First-principles data

The reaction O-H* + Hf(NEtMe)4 → O-Hf(NEtMe)3* + HNEtMe (Hf(NEtMe)4 = tetrakis(ethylmethylamido)hafnium) on amorphous HfO₂ with 6.7×10¹⁴ OH/cm² (surface cell area 1.19 nm²) was studied in r²SCAN+rVV10 (remark: one patch of a glass that a learned potential made), where its Bader charge on the reacting O atom in the transition state equals -1.36 e, its Bader charge on the reacting H atom in the transition state equals 0.57 e, its Bader charge on the reacting Hf atom in the transition state equals 2.52 e and its Bader charge on the reacting N atom in the transition state equals -1.23 e.

Within r²SCAN+rVV10, the reaction O-H* + Ru(tmm)(CO)3 → O-Ru(CO)3(tmm·H)* (Ru(tmm)(CO)3 = tricarbonyl(trimethylenemethane)ruthenium) at a full inhibitor layer of 3-hexyne (bound by hexyne + H* → C6H11*; 2.7 per nm²), less one molecule per cell, on a-WO₃ with 4.1 OH/nm² (W native oxide model) (surface cell area 1.46 nm²) (remark: one patch of a glass that a learned potential made) is found to have a Bader charge on the reacting O atom in the transition state of -0.97 e, a Bader charge on the reacting H atom in the transition state of 0.34 e, a Bader charge on the reacting Ru atom in the transition state of 0.94 e and a Bader charge on the reacting C atom in the transition state of -0.26 e.

The reaction [C6H5O3P]H* + MoCl5 → [C6H5O3P]MoCl4* + HCl at a full inhibitor layer of phenylphosphonic acid (bound by PhPO3H2 + OH* → PC6H6O3* + H2O; 3.6 per nm²) on amorphous Al2O3 with 7.2 OH per nm² (1.11 nm² cell) was studied in r²SCAN+rVV10 (remark: one patch of a glass that a learned potential made; the slab has a lower form), where its Bader charge on the reacting O atom in the transition state equals -1.36 e, its Bader charge on the reacting H atom in the transition state equals 0.49 e, its Bader charge on the reacting Mo atom in the transition state equals 2.12 e and its Bader charge on the reacting Cl atom in the transition state equals -0.39 e.

The reaction O-H* + MoCl5 → O-MoCl4* + HCl at a full inhibitor layer of trimethoxy(propyl)silane (bound by Si(nPr)(OMe)3 + H* → SiC5H13O2* + CH4O; 1.6 per nm²), less one molecule per cell, on amorphous Ta₂O₅ with 4.7×10¹⁴ OH/cm² (surface cell area 1.27 nm²) was studied in r²SCAN+rVV10 (remark: one patch of a glass that a learned potential made; the slab has a lower form), where its Bader charge on the reacting O atom in the transition state equals -1.11 e, its Bader charge on the reacting H atom in the transition state equals 0.52 e, its Bader charge on the reacting Mo atom in the transition state equals 2.21 e and its Bader charge on the reacting Cl atom in the transition state equals -0.54 e.

The reaction C4H9O3P* + H* → C4H10 + O3P* at a full inhibitor layer of butylphosphonic acid (bound by BuPO3H2 → PC4H10O3* + H*; 2.8 per nm²) on wurtzite CoO(0001) with 5.7 bridging OH per nm² (a model of native cobalt oxide) (surface cell area 1.40 nm²) was studied in r²SCAN+rVV10 (remark: other bonds change too), where its Bader charge on the reacting O atom in the transition state equals -1.21 e, its Bader charge on the reacting C atom in the transition state equals -0.35 e, its Bader charge on the reacting P atom in the transition state equals 3.54 e and its Bader charge on the reacting H atom in the transition state equals 0.27 e.

Within r²SCAN+rVV10, the reaction O-H* + Hf(NMe2)4 → O-Hf(NMe2)3* + HNMe2 (Hf(NMe2)4 = tetrakis(dimethylamido)hafnium) at a full inhibitor layer of pyridine (bound by pyridine → pyridine*; 1.9 per nm²) on OH-terminated disordered RuO₂ layer on Ru(0001) at 3.8 OH/nm², modelling native ruthenium oxide (surface cell area 1.57 nm²) (remark: one patch of a glass that a learned potential made; the reference layer relaxed to a lower form) is found to have a Bader charge on the reacting O atom in the transition state of -1.07 e, a Bader charge on the reacting H atom in the transition state of 0.57 e, a Bader charge on the reacting Hf atom in the transition state of 2.54 e and a Bader charge on the reacting N atom in the transition state of -1.21 e.

Within r²SCAN+rVV10, the reaction O-[C3H9Si]* + Ir(MeCp)(chd) → O-Ir(chd)* + [C3H9Si]MeCp (Ir(MeCp)(chd) = (1,3-cyclohexadiene)(methylcyclopentadienyl)iridium) at a full inhibitor layer of (dimethylamino)trimethylsilane (bound by SiMe3(NMe2) + H* → SiC3H9* + C2H7N; 0.7 per nm²) on methylated amorphous SiO2 (a model of SiOCH), with 2.8 Si-CH3 and 1.4 OH per nm² (1.45 nm² cell) (remark: one patch of a glass that a learned potential made; the slab may have a lower form) is found to have a Bader charge on the reacting O atom in the transition state of -1.59 e, a Bader charge on the reacting Si atom in the transition state of 2.91 e, a Bader charge on the reacting Ir atom in the transition state of 0.63 e and a Bader charge on the reacting C atom in the transition state of -0.55 e.

The reaction Ru(tmm)(CO)3 → RuC7H6O3* (in which the surface's O-H bond parts; Ru(tmm)(CO)3 = tricarbonyl(trimethylenemethane)ruthenium) at a full inhibitor layer of aniline (bound by aniline + OH* → C6H6N* + H2O; 3.3 per nm²), less one molecule per cell, on hydroxylated (0001) surface of hexagonal La₂O₃ with 10.0 OH groups per nm² (surface cell area 1.20 nm²) was studied in r²SCAN+rVV10 (remark: the slab has a lower form; the surface has many forms, and lower ones may exist), where its Bader charge on the reacting O atom in the transition state equals -1.17 e, its Bader charge on the reacting H atom in the transition state equals 0.57 e and its Bader charge on the reacting C atom in the transition state equals 1.07 e.

Within r²SCAN+rVV10, the reaction O-H* + Ru(EtCp)2 → O-Ru(EtCp)* + EtCpH (Ru(EtCp)2 = bis(ethylcyclopentadienyl)ruthenium) at a full inhibitor layer of aniline (bound by aniline + OH* → C6H6N* + H2O; 2.7 per nm²), less one molecule per cell, on Mo native oxide, modeled as a-MoO₃ with 4.1 OH/nm² (surface cell area 1.46 nm²) (remark: an unconfirmed saddle; one patch of a glass that a learned potential made) is found to have a Bader charge on the reacting O atom in the transition state of -1.10 e, a Bader charge on the reacting H atom in the transition state of 0.23 e, a Bader charge on the reacting Ru atom in the transition state of 0.67 e and a Bader charge on the reacting C atom in the transition state of -0.10 e.

The reaction O-[C3H9Si]* + Hf(NMe2)4 → O-Hf(NMe2)3* + [C3H9Si]NMe2 (Hf(NMe2)4 = tetrakis(dimethylamido)hafnium) at a full inhibitor layer of (dimethylamino)trimethylsilane (bound by SiMe3(NMe2) + H* → SiC3H9* + C2H7N; 2.3 per nm²) on hydroxylated rutile SnO2(110), with 4.7 terminal OH and 4.7 bridging OH per nm² (1.29 nm² cell) was studied in r²SCAN+rVV10 (remark: an unconfirmed saddle; may be too low, as electrons probably enter the slab's coarsely sampled conduction band; other bonds change too; sensitive to the slab's thickness), where its Bader charge on the reacting O atom in the transition state equals -1.57 e, its Bader charge on the reacting Si atom in the transition state equals 3.08 e, its Bader charge on the reacting Hf atom in the transition state equals 2.42 e and its Bader charge on the reacting N atom in the transition state equals -1.45 e.

The reaction Ru(dmbd)(CO)3 → Ru(dmbd)(CO)2* + CO (Ru(dmbd)(CO)3 = tricarbonyl(2,3-dimethylbutadiene)ruthenium) on amorphous Si₂N₂O (1.7 NH₂/nm², 3.4 OH/nm², 3.4 NH/nm²) (surface cell area 1.18 nm²) was studied in r²SCAN+rVV10 (remark: one patch of a glass that a learned potential made; the slab has a lower form), where its Bader charge on the reacting O atom in the transition state equals -1.46 e, its Bader charge on the reacting Ru atom in the transition state equals 0.86 e and its Bader charge on the reacting C atom in the transition state equals 1.05 e.